First-principles data

At the HSE06 ΔSCF on r2SCAN geometries level, the chlorine-germanium pair (Cl(O)–Ge(Zr)) in monoclinic zirconia (charge -1, on the O site with 3 Zr at 2.05 to 2.16 Å, atom: Cl with 4 Zr at 2.40 to 3.24 Å, 1 Ge at 2.49 Å and 6 O at 2.74 to 2.97 Å, part of the defect) (remark: such values missed their lab check, which had only other elements) shows a Cl 2p core-level binding energy shift relative to substitutional Cl on the O site in charge state +1 of -1.07 eV.